DFT results

PBEsol on HSE06 geometries predicts that the F_O–Si_La pair in hexagonal lanthanum sesquioxide (No. 164) (charge +1, spin 1/2, on the O site with 6 La at a mean 2.73 Å, about C1 symmetry, nucleus: La with 6 O at 2.33 to 2.83 Å and 1 F at 2.73 Å, with the most spin) (remark: hardly checked against measurements for such a metal; this charge is never the stable one; the cell is far too small for this state; the orbital term is left out, and may be large; the isotropic part lacks core polarization) has an isotropic hyperfine constant a_iso of ¹³⁹La of 66.6 MHz and a lanthanum-139 axial hyperfine parameter b (with A∥ = a + 2b) of 11.5 MHz.